DFT results

a substrate-free Hf₀.₅Zr₀.₅O₂ film 8 cation layers thick, cut parallel to the (100) plane of the tetragonal P42/nmc crystal (indexed on a 3.6 × 3.6 × 5.2 Å cell, Hf and Zr in alternate planes, in-plane lattice relaxed, with areas as cut, bare) was studied in r2SCAN+rVV10 (remark: not checked against measurements; the film left that phase as it relaxed, and what it became depends on the search), where its lower principal in-plane strain from the bulk's lattice (positive if tensile) equals -5.58 %, its higher principal in-plane strain from the bulk's lattice (positive if tensile) equals 4.08 % and its energy gained by relaxing the in-plane lattice equals 126.7 meV per cation.
Within PBEsol on HSE06 geometries, an In vacancy (V_In) in monoclinic GaInO₄Zn (space group P2/m, monoclinic) (Ga and Zn ordered in rows, charge -2, spin 1/2, on the In site with 6 O at a mean 2.19 Å, about Cs symmetry, nucleus: In with 6 O at 2.13 to 2.23 Å, 5.07 Å from the atom with the most spin, mean of 2 alike) (remark: the sign means little, as η is near 1) is found to have a quadrupole coupling eQVzz/h of ¹¹⁵In of 146 MHz.
NH₂NH on Mo(110) with 5.3 preadsorbed Br atoms per nm² (surface cell area 1.12 nm²) was studied in RPBE//rev-vdW-DF2 (remark: the same calculation in rev-vdW-DF2 missed its lab check on clean surfaces; the layer rearranges into a higher form than its reference, and a lower one may exist), where its formation energy (against NH3(g) and H2(g)) equals 1.23 eV and its change in adsorption energy from the clean surface (positive if weaker) equals 0.67 eV.
The reaction C2H2(g) → C2H2* (addition to dangling bonds; one C atom bonds to each site) at an atom of a step's edge and a top atom bonded to it (bare Si and bare C) on otherwise H-passivated 4H-SiC(000-1) surface with bilayer-high steps (2.62 nm² surface cell) was studied in r2SCAN+rVV10, where its zero-point correction to the activation barrier (from the adsorbed state) equals -0.02 eV, its zero-point correction to the transition-state energy (relative to the separated reactants) equals 0.02 eV, its zero-point correction to the adsorption energy before reaction equals 0.04 eV and its zero-point correction to the reaction energy (from the separated reactants to the product) equals 0.17 eV.
BF₃ adsorbate on Si(111) with a complete Si–CH₃ termination layer (coverage 0.87 per nm², reacted: split into BCH3F2 (with CH3 from the surface, unbound) and F (on Si), 1 B-F bond opened) was studied in ωB97M-V//r2SCAN+rVV10 (remark: not checked against measurements; other products may be lower), where its reactive adsorption energy from the gas (negative if exothermic) equals -0.36 eV.
Within PBE0-D3(BJ), the gas-phase reaction VOI3 → VOI2 + I is found to have a bond dissociation enthalpy at 298 K of 183.7 kJ/mol and a reaction entropy at 298 K and 1 bar of 150 J/(mol K).
Within DFT-HSE06, a Ga dangling bond (backed by three N) with Si in place of the Ga near the interface of SiO2 on the polar faces of Al0.25Ga0.75N (0.6 Å into the Al0.25Ga0.75N from interface 1, the metal face, (0001), of Al0.25Ga0.75N against SiO2) (remark: one site in one model) is found to have a net spin moment (charge state +1) of 1 μB, a length of the Si atom's shortest bond, to N (charge state +1) of 1.777 Å, an intrinsic atomic orbital (IAO) charge of the Si atom (charge state +1) of 1.12 e and a largest Hirshfeld spin of one atom, on Si (charge state +1) of 0.58 μB.
Within harmonic transition-state theory on rev-vdW-DF2, the reaction Pt(acac)2* → Pt(CH3C(O)CHC(CH2)O)(acac)* + H* on Si-terminated PtSi(011) (axes b < a < c) (acac: acetylacetonate) (remark: this method missed its lab check on barriers) is found to have a log10 of the forward rate constant in s⁻¹ (200 °C) of 2.6, a log10 of the forward rate constant in s⁻¹ (300 °C) of 4.0, a log10 of the forward rate constant in s⁻¹ (400 °C) of 5.0, a log10 of the backward rate constant in s⁻¹ (300 °C, per site at unit coverages) of -18.2 and a log10 of the reaction probability per collision from the gas (300 °C) of 0.0.
Within RPBE//r2SCAN+rVV10, the etch step NF3(g) → F (on 1 Si) + NF2 (on 1 Si) (NF3 breaking its N-F bond) on clean (010) facet of NiSi (space group No. 62, Pnma setting, b shortest) (1.13 nm² surface cell) (remark: not checked against measurements; the surface is metastable, as it has a lower form) is found to have an adsorption energy before reaction (negative if bound) of 0.28 eV and a reaction energy (from the separated reactants to the product) of -3.62 eV.
Within r2SCAN+rVV10, Ca-doped monoclinic Hf₀.₅Zr₀.₅O₂ (P21/c) with Ca on 6.25% of cation sites and charge-compensating vacancies on 3.12% of O sites (0 GPa, Hf₁₅Zr₁₅Ca₂O₆₂ quasirandom supercell, single configuration) (remark: not checked against measurements) is found to have a Hill bulk modulus of 181 GPa and a Hill shear modulus of 91 GPa.
solid Zr(C9H16NO2)2(NEt2)2 (C9H16NO2 has SMILES COCCCN=C(C)C=C(C)[O-]) (molecular solid, C2/c, 2 f.u. per primitive cell) was studied in r2SCAN+rVV10//rev-vdW-DF2 (remark: the same calculation in rev-vdW-DF2 missed its lab check on differences between like compounds), where its static sublimation energy (no vibrations) equals 169.1 kJ/mol and its sublimation enthalpy at 298 K (estimated as the static energy minus 2RT) equals 164.2 kJ/mol.
Within DFT-r2SCAN, magnesium and hafnium co-doped GaN, hexagonal BN-like polymorph with planarity enforced, 8.33% and 8.33% of cation sites respectively (0 GPa, Ga₄₀Mg₄Hf₄N₄₈ quasirandom supercell, single configuration) (remark: not checked against measurements) is found to have a lattice constant a of 3.362 Å and a lattice constant c of 4.684 Å.
Within r2SCAN + defect scattering theory, substitutional Mg (Mg_Cu) in cubic Cu (space group Fm-3m, cubic) is found to have a residual resistivity in the dilute limit of 0.687 μΩ cm per at.%.
Within r2SCAN+rVV10, the etch step *Sr + *OH + HCl(g) → *Sr-Cl + H2O(g) (HCl turning OH into H2O, with its Cl going to Sr) on hydroxylated tetragonal SrTiO3(001), SrO-ended, with 3.3 OH that bridge two Sr and 3.3 lattice OH per nm² (1.21 nm² cell) (remark: not checked against measurements; a better way to the gas may need less; the surface is metastable, as it has a lower form) is found to have a desorption energy of the gaseous product of 1.23 eV.
H substituting for O in a stack of amorphous SiO₂ sandwiched between Mo(110) electrodes, with 1.8 nm⁻² of excess O (9.2 angstrom from the electrode's outer atomic plane at interface no. 1, inside non-crystalline SiO₂, bonding partners 2 Si, 8.9×10¹³ per square centimetre) was studied in LAK (remark: one site in one model; includes a wider rearrangement of the stack; not checked against measurements), where its formation energy at the electrode's Fermi level (against H2 molecules and O2 molecules) equals 6.24 eV.
A Sn atom occupying a Hf lattice site (Sn_Hf) in monoclinic HfO₂ (space group P2₁/c, monoclinic) (net charge -2 e) was studied in DFT-PBEsol, where its distance from Sn to O (the 7th nearest O) equals 2.53 Å and its stretching force constant between Sn and O (the 7th nearest O) equals 0.3 eV/Å².
rock salt AlN with Ca on 8.33% of the cation sites and Hf on 8.33% of the cation sites (stress-free, one quasi-random Al40Ca4Hf4N48 cell) was studied in r2SCAN+rVV10, where its mean Bader charge of Al equals 2.53 e, its mean Bader charge of Hf equals 2.40 e, its mean Bader charge of Ca equals 1.38 e and its mean Bader charge of N equals -2.42 e.
Within DFT-HSE06, a K atom occupying a B lattice site (K_B) in hexagonal BN (remark: the host's gap may be too narrow) is found to have a transition level above valence band (-1/-2) of 3.39 eV and a transition level below conduction band (-1/-2) of 2.13 eV.
Within DFT-r2SCAN, an O atom (bonded to 1 In and 2 Ga; 3.25 Å from the defect) at an O vacancy (charge +2; the missing O was bonded to 1 In, 1 Ga and 2 Zn; nearest metals In at 2.3 Å, Zn at 2.4 Å, Zn at 2.5 Å, Ga at 3.1 Å and Zn at 3.2 Å) in amorphous In-Ga-Zn oxide (In:Ga:Zn = 4:1:1) (remark: not checked against measurements; a learned potential made the glass; includes a lasting rearrangement of the glass; without the cell's charged background, about 0.2 eV higher per unit of positive charge; with the core hole its sign may differ) is found to have an initial-state O 1s binding-energy shift (relative to its element's mean in the defect-free film) of 0.35 eV and an initial-state O 1s binding-energy shift (relative to the same atom without the defect) of -0.22 eV.
Within PBE0-D3(BJ), gaseous SnF4(NMe3) is found to have a shortest Sn-F distance (centre to ligand) of 1.898 Å, a longest Sn-F distance (centre to ligand) of 1.917 Å, a Sn-N distance (centre to ligand) of 2.266 Å, an intrinsic atomic orbital charge on the central Sn of 2.10 e and a Bader charge on the central Sn of 2.69 e.
Within DFT-PBEsol, the CsCl-type NiAl(110) / Al-terminated θ-CuAl2(110) junction (bottom-up, matched 7:4 in-plane cells, ≤ 2.6% lattice strain, aligned close-packed directions) (remark: the same calculation in r2SCAN missed its lab check; an idealized interface; a lower structure may exist) is found to have a work of adhesion (between the lower NiAl and the upper CuAl2) of 2.51 J/m².
Within harmonic transition-state theory on RPBE//rev-vdW-DF2, Ni(CH₂CHCH₂)(ads) → Ni(CH₂CHCH)(ads) + H(ads) on Si-terminated NiSi₂(111) (remark: the barrier may be too low, as DFT didn't follow the whole path) is found to have a log10 of the forward rate constant in s⁻¹ (200 °C) of -6.2, a log10 of the forward rate constant in s⁻¹ (300 °C) of -2.8, a log10 of the forward rate constant in s⁻¹ (400 °C) of -0.5 and a log10 of the backward rate constant in s⁻¹ (300 °C, per site at unit coverages) of 5.1.
Within vdW-DF2, HBr adsorbed on bare CoSi2(111), ending in a Si-Co-Si trilayer (coverage 0.91 per nm², reacted: split into Br (on Co and Si) and H (on Co), 1 Br-H bond opened) (remark: not checked against measurements; other products may be lower) is found to have a reactive adsorption energy from the gas (negative if exothermic) of -1.13 eV.
Within DFT-HSE06, Ta on W's site beside O on Se's site in free-standing monolayer 2H-WSe2 (remark: a lower bound, as the guest's own compounds aren't counted; not checked against measurements) is found to have a formation energy when neutral (W-rich, with Ta from bcc Ta and O from O2 gas) of -3.36 eV and a formation energy when neutral (Se-rich, with Ta from bcc Ta and O from O2 gas) of -4.33 eV.
Within TASK on r2SCAN geometries, c-Ge (Fd-3m) at a substitutional Al doping level of 3.4×10²⁰ cm⁻³ (atomic fraction 0.781%) (neutral dopants arranged periodically, fixed undoped r2SCAN cell, without spin-orbit interaction, Ec evaluated at L) (remark: not checked against measurements) is found to have a shift of the valence band edge on doping (aligned at the host's cores) of 0.045 eV, a spectral weight kept by the valence band edge of 98 %, a share of the valence band edge on Al of 0.7 %, a shift of the conduction band edge on doping (aligned at the host's cores) of 0.031 eV, a spectral weight kept by the conduction band edge of 98 % and a share of the conduction band edge on Al of 0.2 %.
the selenium–lead neutral-atom pair in isolation (head-on approach along the lowest potential curve found, at the stated c.m. energy) was studied in scalar-relativistic LDA (remark: not checked against measurements), where its distance of closest approach (at 300 eV) equals 0.950 Å, its distance of closest approach (at 1000 eV) equals 0.706 Å and its distance of closest approach (at 3000 eV) equals 0.515 Å.
Within HSE06 (relaxed in HSE06) + transition-state theory with r2SCAN prefactors, oxygen vacancy in amorphous indium–gallium–zinc oxide (In:Ga:Zn atomic ratio 3:1:2) (sample #6, 168 atoms) (remark: a learned potential made the glass; not checked against measurements; corrected for the glass's own relaxation; a lower path may be missing) is found to have a log10 of the defect's diffusivity in cm²/s (at 200 °C, Fermi level at the conduction band minimum, with trapping at charge 0) of -16.5.
An ordered monolayer of the thiol C6H6S (R-SH → RS* + ½ H2, R = phenyl) on adsorbate-free TiN(100) (coverage 3.2 molecules nm⁻², 2 per surface cell) was studied in r2SCAN+rVV10 on rev-vdW-DF2 geometries (remark: not checked against measurements), where its reaction energy per molecule (from the uncoated surface and the gas, negative if favourable) equals -1.88 eV and its work function of the uncoated surface equals 2.79 eV.
Within HSE06-D3//r2SCAN+rVV10, TiCl₄ on an initially clean (111) surface of Cu₂O (not dissociated, surface concentration 0.81E14 cm-2) (remark: not checked against measurements; distant slab atoms move, so it may depend on the cell's size; the surface is metastable, as it has a lower form) is found to have an adsorption energy (negative if bound) of -3.47 eV.
CH₃NC(CH₃)NCH₂(ads) → CH₃NC(CH₃)NCH(ads) + H(ads) on Al-terminated RuAl(100) was studied in optB88-vdW//rev-vdW-DF2 (remark: the same calculation in rev-vdW-DF2 missed its lab check), where its activation barrier from the adsorbed reactant equals 1.47 eV and its energy of the transition state relative to the gas-phase reactant equals -2.08 eV.
the gas-phase reaction IrCl4 → IrCl3 + Cl was studied in a collision-limit estimate on CCSD(T)//PBE0-D3(BJ) (remark: not checked against measurements; a ground state's spin is unsure; a large T1 diagnostic; the program warned about an electronic state), where its log10 of an upper bound on the high-pressure rate constant in s⁻¹ (200 °C) equals -8.4, its log10 of an upper bound on the high-pressure rate constant in s⁻¹ (300 °C) equals -4.0 and its log10 of an upper bound on the high-pressure rate constant in s⁻¹ (400 °C) equals -0.9.
An O atom (neighbours Zn at 1.94 Å (which has 4 O), Zn at 1.94 Å (4 O), Zn at 1.99 Å (4 O), In at 2.35 Å (6 O); 2.37 Å from the defect) with the most spin in its sphere at interstitial H (charge 0; as H on metal; nearest metals Zn at 1.8 Å, Zn at 2.0 Å, In at 2.2 Å, Zn at 3.1 Å and Zn at 3.1 Å) in amorphous InZnO_x (In/Zn = 1/2) was studied in HSE06 on r2SCAN geometries (remark: a learned potential made the glass; the structure isn't a minimum in HSE06; this form is never the stable one in HSE06), where its isotropic ¹⁷O hyperfine coupling equals -31.0 MHz, its principal ¹⁷O hyperfine value (smallest in size) equals 7.0 MHz, its principal ¹⁷O hyperfine value (middle in size) equals 7.0 MHz and its principal ¹⁷O hyperfine value (largest in size) equals -106 MHz.